DFT results

ωB97M-V/SMD//B3LYP-D4 gives the second transition state in the aqueous cleavage of the Si-Cl bond of Si(SiH3)3-Cl (a cluster model of silicon after a halogen's etch) by HF (2 further explicit waters, etchant at 1 mol/L, associative path; at this point: Si-Cl breaks and H transfer) a WBI(Si–Cl_leaving) of 0.10, an intrinsic atomic orbital partial charge on the central silicon atom of 0.48 e and an IAO-derived partial atomic charge on the Cl being displaced of -0.80 e.